Computed values

Mg4Ag3Sn (R-3m), (11-20) surface, 11.8 Å film | DFT (LDA) | density of states within about 0.2 eV of the Fermi energy 0.369 states/eV per atom
Ag3Ga2 (R-3), (0001) surface, 10.7 Å film | HISS | density of states within about 0.2 eV of the Fermi energy 0.231 states/eV per atom
Ge2 Pt1 Zr2 (100) (#127), thickness t = 9.8 Å | hybrid DFT (HSE06) | density of states within about 0.2 eV of the Fermi energy 0.399 states/eV per atom
Hf4 Pd1 (110) (#139), thickness t = 4.5 Å | DFT-PBEsol | density of states within about 0.2 eV of the Fermi energy 1.046 states/eV per atom
In2 Sb1 Te1 (#123) | MS-B86bl | density of states within about 0.2 eV of the Fermi energy 0.335 states/eV per atom | mean Fermi speed 10.04 10⁵ m/s
La1 Pd1 Sb2, thin film exposing the (100) face, about 9 Å thick, with bismuth in place of the outermost antimony | optPBE-vdW | density of states within about 0.2 eV of the Fermi energy 0.648 states/eV per atom
Al1 Au3 Ga2, thin film exposing the (001) face, ~10 Å thick ({001} of the parent tetragonal lattice) | hybrid DFT (HSE06) (remark: doubtful) | density of states within about 0.2 eV of the Fermi energy 0.208 states/eV per atom
PdAu6In2 (C2/m), (100) surface, 8.9 Å film | DFT (r2SCAN) (remark: doubtful) | density of states within about 0.2 eV of the Fermi energy 0.265 states/eV per atom
Mn1 Ni2 (001) (#141), thickness t = 10.8 Å | DFT (r2SCAN) | density of states within about 0.2 eV of the Fermi energy 0.668 states/eV per atom | spin polarisation near the Fermi level -54.50 % | highest spin magnetic moment among all atomic sites 3.959 Bohr magnetons
Fe3 Pd1 Pt2 (101) (#123), thickness t = 10.4 Å | rev-vdW-DF2 | density of states within about 0.2 eV of the Fermi energy 0.858 states/eV per atom | spin polarisation near the Fermi level -60.55 % | highest spin magnetic moment among all atomic sites 3.002 Bohr magnetons
BaAg2Al (R-3m) | optB88-vdW | density of states within about 0.2 eV of the Fermi energy 0.568 states/eV per atom | mean Fermi speed 5.700 10⁵ m/s
O3 Ru1 V1 (#2) | DFT (r2SCAN) | density of states within about 0.2 eV of the Fermi energy 0.334 states/eV per atom | spin polarisation near the Fermi level 96.03 % | highest spin magnetic moment among all atomic sites 1.384 Bohr magnetons
Ag1 In2 Sc3 (101̄0) (#164), thickness t = 8.5 Å | HSEsol | density of states within about 0.2 eV of the Fermi energy 0.615 states/eV per atom
SrNi2Si (Pmmn), (100) surface, 6.0 Å film | SG4 | density of states within about 0.2 eV of the Fermi energy 0.643 states/eV per atom
Mg2 Pd1 Sn2 (001) (#141), thickness t = 14.7 Å | r2SCAN+D3(BJ)-ATM | density of states within about 0.2 eV of the Fermi energy 0.373 states/eV per atom
Mg1 Rh2 Zn2 (100) (#127), thickness t = 10.3 Å | DFT (LDA) | density of states within about 0.2 eV of the Fermi energy 0.479 states/eV per atom
Rh1 W1, thin film exposing the (110) face, approximately 8 Å thick, {100} in cubic notation, with cobalt replacing the outermost rhodium | DFT (r2SCAN) | density of states within about 0.2 eV of the Fermi energy 0.782 states/eV per atom | spin polarisation near the Fermi level -24.59 % | highest spin magnetic moment among all atomic sites 1.605 Bohr magnetons
Cu5 Pd6 Ta1, thin film exposing the (010) face, ~12 Å thick ({110} of the parent tetragonal lattice) | hybrid DFT (HSE06) | density of states within about 0.2 eV of the Fermi energy 0.243 states/eV per atom
Sn2Si5C (Cm) | DFT (LDA) | density of states within about 0.2 eV of the Fermi energy 0.048 states/eV per atom
Pd5Zn2Al (I4/mmm), (100) surface, 4.0 Å film | DFT (r2SCAN) | density of states within about 0.2 eV of the Fermi energy 0.399 states/eV per atom
Al3 Ba1 Zn1, thin film exposing the (100) face, about 13 Å thick, with magnesium in place of the outermost zinc | hybrid DFT (HSE06) | density of states within about 0.2 eV of the Fermi energy 0.356 states/eV per atom
Co2 Pd1 Pt1 (110) (#123), thickness t = 9.3 Å | vdW-DF2 | density of states within about 0.2 eV of the Fermi energy 1.378 states/eV per atom | spin polarisation near the Fermi level -72.96 % | highest spin magnetic moment among all atomic sites 2.014 Bohr magnetons
C1 Ge2 Mo2 Y2 (#12) | DFT (LDA) | density of states within about 0.2 eV of the Fermi energy 0.293 states/eV per atom
Hf4NbC2N3 (Cm), (010) surface, 9.0 Å film | DFT (r2SCAN) | density of states within about 0.2 eV of the Fermi energy 0.310 states/eV per atom
Al3 Co2 Ni1 (110) (#123), thickness t = 8.0 Å | r2SCAN+rVV10 | density of states within about 0.2 eV of the Fermi energy 0.565 states/eV per atom
As1 Au1 Sn1, thin film exposing the (112̄0) face, slab thickness of about 8 Å, surface indexed in the ordered cell | DFT (r2SCAN) | density of states within about 0.2 eV of the Fermi energy 0.412 states/eV per atom
Ir1 Ti2 V2 (110) (#139), thickness t = 4.3 Å | DFT-PBEsol | density of states within about 0.2 eV of the Fermi energy 1.685 states/eV per atom
Ca1 Co1 Ir1 Si2 (100) (#119), thickness t = 4.0 Å | PBEsol+SOC | density of states within about 0.2 eV of the Fermi energy 0.897 states/eV per atom | highest spin magnetic moment among all atomic sites 0.479 Bohr magnetons | maximum absolute m_orb over all atomic sites 0.025 Bohr magnetons
Ir1 Nd1 Si3 (100) (#107), thickness t = 4.2 Å | PBEsol+SOC | density of states within about 0.2 eV of the Fermi energy 1.270 states/eV per atom | highest spin magnetic moment among all atomic sites 3.075 Bohr magnetons | maximum absolute m_orb over all atomic sites 2.165 Bohr magnetons
Ga3 Nb4 V1 (101) (#140), thickness t = 11.1 Å | r2SCAN+SOC | density of states within about 0.2 eV of the Fermi energy 0.825 states/eV per atom
Pd8 S1 Si2 (110) (#12), thickness t = 3.8 Å | hybrid DFT (HSE06) | density of states within about 0.2 eV of the Fermi energy 0.376 states/eV per atom
Cu1 Fe1 Sb1 (100) (#129), thickness t = 5.8 Å | DFT-PBEsol | density of states within about 0.2 eV of the Fermi energy 0.737 states/eV per atom | spin polarisation near the Fermi level -36.40 % | highest spin magnetic moment among all atomic sites 2.420 Bohr magnetons